bare Mo(110) versus 4H-SiC(0001), with one OH on each top Si atom, initial uptake of MoO2Cl2 after the inhibitor (dimethylamino)trimethylsilane (100 Pa; a layer with a one-molecule gap in each cell wherever it stays), precursor at 10 Pa / transition-state theory on r2SCAN+rVV10 (no better than guessing on published processes) (remark: this method missed its lab check on sticking probabilities; first steps on ideal surfaces, not a film's selectivity; this approach missed its lab check on selectivity; uptake on Mo(110) may be too high; uptake on hydroxylated SiC is rough) / log10 of the uptake rate on Mo(110) over that on hydroxylated SiC at 250 °C 8.4 / log10 of the uptake rate on Mo(110) over that on hydroxylated SiC at 400 °C 7.8 / log10 of the uptake rate on Mo(110) over that on hydroxylated SiC at 550 °C 7.5